1. NiPdP₄ (space group P1̄): r²SCAN+rVV10 shear elastic modulus 71 GPa, Young's modulus 179 GPa